Simulation summary

When CuFe<sub>3</sub>Cr<sub>8</sub>S<sub>16</sub> (copper iron chromium sulfide) [P-4m2, tetragonal] is calculated with DFT-HSE06, the computed gap of one spin is 1.91 eV.